With r2SCAN+rVV10, we obtain for triclinic Mn₃GeS₇ [P1, no. 1] a single-crystal elastic constant C24 of -1.2 GPa, a single-crystal elastic constant C25 of -2.7 GPa, a single-crystal elastic constant C26 of -1.3 GPa, a single-crystal elastic constant C34 of 0.4 GPa, a single-crystal elastic constant C35 of -0.5 GPa and a single-crystal elastic constant C36 of -0.1 GPa.

With r2SCAN meta-GGA, we obtain for orthorhombic RhPd₁₄In [Amm2, no. 38] a nearest-neighbour bond length d(Pd–In) of 2.76 angstrom, a nearest-neighbour Pd–Pd distance of 2.76 angstrom and a nearest-neighbour bond length d(Rh–Pd) of 2.76 angstrom.

With r2SCAN meta-GGA, we obtain for cubic BaRhSn [P2₁3, no. 198] a 450 nm reflectance of 43 %, a 550 nm reflectance of 50 %, a 633 nm reflectance of 52 % and a 650 nm reflectance of 52 %.

Calculations on hexagonal Y₃RhIrPtZn₃ [P6̄, no. 174] with r2SCAN meta-GGA yield a computed band-gap energy (incl. SOC) of 0.00 eV.

Calculations on PdPt14Ge [Cmmm] with r2SCAN meta-GGA yield a N(EF) with SOC of 1.00 per eV per atom.

Calculations on cubic Fr₂TlLaI₆ [Fm3̄m, no. 225] with r2SCAN+rVV10 shifted to the HSE06 gap yield a direct-transition absorption onset at α = 10 × 10⁴ cm⁻¹ of 4.54 eV, a 589 nm absorption coefficient due to k-conserving transitions of 0.00 per μm and an ideal solar conversion efficiency of a 0.5 micron thick PV cell without phonon-assisted absorption of 0.4 %.

Calculations on monoclinic KCa(CO₃)₂ [C2/c, no. 15] with r2SCAN meta-GGA yield an atomic volume of 14 A^3/atom.

Calculations on monoclinic C₁₀H₁₂BrNO₃S [P2₁, no. 4] with r2SCAN+rVV10 yield a single-crystal elastic constant C11 of 15.2 GPa, a single-crystal elastic constant C12 of 8.2 GPa, a single-crystal elastic constant C13 of 9.0 GPa, a single-crystal elastic constant C22 of 19.3 GPa, a single-crystal elastic constant C23 of 11.5 GPa and a single-crystal elastic constant C33 of 16.4 GPa.